With BEEF-vdW, we obtain for Pd substituting for Ir in La2Ir3Ga [R-3m] (1 in 12) a density of states within about 0.4 eV of the Fermi level of 0.551 states/eV per atom.